Calculated properties

Calculations on Cu at an interstitial site (Cu_i) in ordered W0.5Mo0.5O3 in No. 1 with DFT-r2SCAN yield a change in cell volume induced by one extra copper atom of -14.6 Å³ and a Δμ_tot of the cell upon incorporation of a single Cu atom of 0.00 μB.